Calculated properties

[HSE06] KNaCdSnS4 (I-4), (100) surface, 13.9 Å film: surface formation energy = 0.29 J m-2
[r2SCAN+D3(BJ)-ATM] TiVO4(100) surface (Pmma, No. 51), 7.6 Å thick layer: surface formation energy = 0.81 J m-2